Crystal; Symmetry; System; Functional; Remark; Result; lab value
Al4TeSeS2; P3m1; -; SevenNet-0+D3(BJ) (machine-learned potential); -; "shear modulus (Hill average) 11.89 GPa; Young's modulus (Hill average) 30.89 GPa; elastic constant C11 51.34 GPa; elastic constant C12 16.42 GPa; elastic constant C13 12.50 GPa; elastic constant C33 45.52 GPa"; -
Ce2HfO6; P-3m1; -; MS2; -; calculated smallest direct gap 1.903 eV; -
HfNbO4; Pc, No. 7; -; PBEsol; -; "density 8.729 g/cm³; mean distance to the nearest neighbour 2.054 Å; lattice constant a 4.961 Å; lattice constant b 5.145 Å; lattice constant c 5.000 Å; β of the conventional cell 90.68 °"; -
PbCdF4; P4/mmm; -; PET-MAD-S 1.6 (machine-learned potential); -; formation energy -2.5 eV/atom; -
SnSi2O6; C222; -; GLLB-SC; -; mean electron effective mass 0.70 m_e; -
InGa5P6; P3m1, No. 156; -; vdW-DF; -; mean electron effective mass 0.07 m_e; -
rock salt barium monoxide; -; at 4 GPa; GW (G0W0 from PBE); -; calculated smallest direct gap 3.118 eV; BaO (NaCl type, Fm-3m) at ambient pressure: smallest direct gap 3.98 eV (single crystal, 2 K, direct gap at X point)
Cr5P4I4; P3m1, No. 156; -; SevenNet-l3i5 (machine-learned potential); -; volume 24 Å³/atom; -
SbTaC2; R3m, No. 160; -; PBE+D3(BJ); -; formation energy 0.6 eV/atom; -
PdCd7; Pmm2, No. 25; -; PBEsol; -; "density 9.610 g/cm³; mean distance to the nearest neighbour 2.913 Å; lattice constant a 3.086 Å; lattice constant b 4.692 Å; lattice constant c 10.66 Å; mean distance from the Cd site to its 12 nearest neighbours 3.028 Å"; -
La2Pd2ZnSn; Pc, No. 7; -; RPBE; -; density of states within about 0.4 eV of the Fermi level 0.689 states/eV per atom; -
HfCoNiSi2; I-4m2, No. 119; (001) plane strained biaxially by +2.4%; PET-OMat-S (machine-learned potential); -; volume 14 Å³/atom; -
Mg6GaSb; Pmm2, No. 25; -; LDA; -; density of states within about 0.2 eV of the Fermi level 0.411 states/eV per atom; -
CoIn3; P63/mmc, No. 194; -; PBEsol; doubtful; density of states within about 0.2 eV of the Fermi level 0.759 states/eV per atom; -
AlB5N6; Cm; -1.2% biaxial strain in the (100) plane; LDA; -; "lattice constant a 13.87 Å; lattice constant b 2.583 Å; lattice constant c 4.249 Å; density 3.600 g/cm³; mean distance to the nearest neighbour 1.558 Å; shortest distance from N to its first shell of neighbours 1.484 Å"; -
Li2AuGa; F-43m, No. 216; -; PBEsol; -; "density of states within about 0.2 eV of the Fermi level 0.292 states/eV per atom; mean Fermi velocity 10.41 10⁵ m/s; shear modulus (Hill average) 31.97 GPa; Young's modulus (Hill average) 83.23 GPa; elastic constant C11 86.20 GPa; elastic constant C12 61.84 GPa"; -